Simulation summary

clean TiN(100) surface, C atom (bonded to 3 H and C; one of 3 alike) of intact adsorbed GaEt3, adsorbed at an areal density of 0.86/nm²
functional: r²SCAN on r²SCAN+rVV10 geometries
C Bader charge (ground state): -0.01 e
spread of initial-state C 1s binding-energy shifts over like sites (maximum minus minimum): 0.22 eV

α-cristobalite SiO2(101) surface with a single-silanol density of 4.9 nm⁻², reaction O-Hf(NEt2)3* → O-Hf(NEt2)(NEtCHMe)* + HNEt2 (hydrogen transfer between ligands; following O-H* + Hf(NEt2)4 → O-Hf(NEt2)3* + HNEt2; the grafted Hf is bonded to one O and one OH of the surface), periodic surface cell, 1.63 nm²
functional: RPBE//r²SCAN+rVV10
remark: not checked against measurements
E_a: 1.51 eV

Pca2₁ HfO2 with 3.12% Sr on cation sites, compensated by vacancies on 1.56% of O sites, fully relaxed, one Hf31SrO63 SQS, uniform switching through the tetragonal P4_2/nmc structure
functional: HSE06 on r²SCAN+rVV10 geometries
theoretical VBM–CBM gap (at the transition state): 5.53 eV

NH2 + O → NH + OH reaction with all species adsorbed on Ru(10-11)
functional: RPBE//rev-vdW-DF2
remark: not checked against measurements
Δ_rE for separately adsorbed species: 0.14 eV

W [Im-3m, #229], free-standing 2.92 nm thick (110) film, 13 atomic layers thick, [1-1-1] transport direction, T = 300 K
functional: PBEsol + non-self-consistent spin-orbit coupling on rescaled r²SCAN geometries
remark: not checked against measurements
conductance per unit width in the ballistic limit (Fermi energy shifted by -0.2 eV): 33.0 G₀/nm
conductance per unit width in the ballistic limit (Fermi energy shifted by -0.1 eV): 33.6 G₀/nm
conductance per unit width in the ballistic limit (Fermi energy shifted by +0.1 eV): 37.5 G₀/nm
conductance per unit width in the ballistic limit (Fermi energy shifted by +0.2 eV): 40.1 G₀/nm

the reaction MoCp2(NH)* + H* → MoCp(NH)* + CpH* on Mo/N-terminated β-Mo2N(001)
functional: rev-vdW-DF2
remark: a lower path, on which other bonds change too, may exist
length of the breaking Mo-C bond in the transition state: 2.55 Å
C–H distance in the transition state, forming bond: 1.45 Å
TS imaginary mode frequency with a frozen slab (absolute value): 787 1/cm
net adsorbate charge at the transition state from Bader analysis: -1.24 e
change in forward activation energy on including zero-point energy: -0.03 eV

gas-phase ion-pair formation e⁻ + ZnCl2(OMe2) → ZnCl(OMe2)⁺ + Cl⁻ + e⁻
functional: r²SCAN-D4//ωB97X-D3(BJ)
remark: not checked against measurements
thermochemical threshold at 0 K: 7.43 eV

Ne–Co pair (neutral atoms, isolated), lowest-energy electronic solution found, vs. two non-interacting atoms
functional: scalar-relativistic LDA
remark: not checked against measurements
interaction energy at a separation of 1 Å: 39.71 eV
interaction energy at a separation of 1.1 Å: 23.75 eV
interaction energy at a separation of 1.2 Å: 14.10 eV
interaction energy at a separation of 1.3 Å: 8.312 eV
interaction energy at a separation of 1.4 Å: 4.836 eV
interaction energy at a separation of 1.5 Å: 2.868 eV

monoclinic HfO2 [P21/c, #14], As incorporated on the O sublattice, charge +1, on the O site with 3 Hf at 2.04 to 2.14 Å, atom: O with 1 As at 1.98 Å and 3 Hf at 2.09 to 2.21 Å, 2.0 Å from the defect
functional: r2SCAN meta-GGA
net Bader charge on O in the ground state: -1.25 e
change in O Bader charge relative to the perfect crystal: 0.04 e

polar orthorhombic (Pca21) ZrO2 with Y on 9.38% of the cation sites and V on 9.38% of the cation sites, stress-free, one quasi-random Zr26Y3V3O64 cell
functional: r²SCAN+rVV10
remark: not checked against measurements; the polar phase is strongly distorted; uncertain, as one strain is very soft
bulk modulus (Voigt–Reuss–Hill average): 119 GPa
Hill-averaged shear modulus: 39 GPa

amorphous InGaZnO4, O atom (bonded to 2 In and 2 Zn; 2.69 Å from the defect) at an O vacancy holding one H (charge -1; as H on metal; the missing O was bonded to 1 In and 2 Ga; nearest metals Ga at 1.5 Å, Zn at 1.6 Å, Zn at 2.3 Å, Ga at 2.5 Å and Ga at 3.0 Å)
functional: r2SCAN meta-GGA
remark: not checked against measurements; a learned potential made the glass; metals trap two of the electrons, and in HSE06 such forms are almost never as stable as charge +1; without the cell's charged background, about 0.2 eV higher per unit of positive charge; with the core hole its sign may differ
initial-state oxygen 1s core-electron binding energy minus its mean value in the film without defects: 0.21 eV
initial-state oxygen 1s core-electron binding energy minus that of the same atom without the defect: 0.12 eV

amorphous In-Ga-Zn oxide (In:Ga:Zn = 5:1:6), O atom (neighbours Ga at 2.02 Å (which has 4 O), Zn at 2.03 Å (4 O), In at 2.14 Å (5 O), In at 2.15 Å (5 O); 2.39 Å from the defect) at an O vacancy (charge 0; the missing O was bonded to 1 In, 1 Ga and 2 Zn; nearest metals Ga at 1.7 Å, In at 1.8 Å, Zn at 1.9 Å, Zn at 2.8 Å and Zn at 2.9 Å)
functional: r²SCAN with a full core hole
remark: such values missed their lab check; a learned potential made the glass
ΔE_onset (O K-edge XAS, relative to the same atom without the defect): -0.22 eV
defect-induced shift of the same atom's O K-edge absorption centroid: 0.01 eV

the reaction C2H6* → 2 CH3* on Ni-terminated δ-Ni2Si(100) (axes b < a < c)
functional: r²SCAN+rVV10//rev-vdW-DF2
remark: the same calculation in rev-vdW-DF2 missed its lab check
forward barrier E_a,fwd, referenced to the adsorbed reactant: 1.92 eV
saddle-point energy with respect to the gaseous reactant: 1.43 eV

near-interface oxygen vacancy in a-ZrO2/a-Al2O3, site in the amorphous Al2O3 film, 0.1 Å off interface 1, bonds to 1 aluminum and 2 zirconium
functional: HSE06 hybrid DFT
remark: one site in one model; the defect moves or rebonds away from this site
total spin moment in charge state +1: 1 Bohr magnetons
nearest Zr–Zr spacing across the vacancy for q = +1: 3.24 Å
highest Hirshfeld atomic spin density, on Zr, q = +1: 0.55 Bohr magnetons

the gas-phase reaction SiH3N(C(CH3)(NCH(CH3)2))(CH(CH3)2) → SiH3N(C(CH3)(NCH(CH3)2))(CHCH3) + CH3
functional: a collision-limit estimate on ωB97M-V//PBE0-D3(BJ) with Lindemann falloff
remark: not checked against measurements
lg(k_upper / s⁻¹) at 300 °C, 100 Pa of N2: -9.6

defective α-AlF3(01-12) surface with one AlF3 added as an ad-unit, ligand transfer F* + SiHCl(CH3)2 → H* + SiFCl(CH3)2, which hands H to the added Al atom (originally bonded to 5 F), 1.92 nm^2 surface supercell
functional: r²SCAN+rVV10
interatomic H-Al distance in the activated complex (bond made by the reaction): 1.66 Å
interatomic Si-F distance in the activated complex (bond made by the reaction): 1.82 Å
r(Si-H) at the TS, bond broken: 1.77 Å
r(F-Al) at the TS, bond broken: 1.85 Å
lower-bound estimate of the imaginary harmonic frequency at the transition state: 59 1/cm